Computed values

| Crystal | Symmetry | Functional | Result |
|---|---|---|---|
| RhBO3 | R-3c | r²SCAN | average self-force constant of Rh 516 N/m; average self-force constant of B 606 N/m; average self-force constant of O 393 N/m |
| Cs2BeTe2 | Ibam | r²SCAN+rVV10 | average self-force constant of Cs 28 N/m; average self-force constant of Be 72 N/m; average self-force constant of Te 72 N/m |
| Sr4As2Te | Fd-3m | r²SCAN+rVV10 | average self-force constant of Sr 70 N/m; average self-force constant of As 84 N/m; average self-force constant of Te 55 N/m |
| PtVO4 | I4_1md | r²SCAN | average self-force constant of Pt 688 N/m; average self-force constant of V 300 N/m; average self-force constant of O 264 N/m |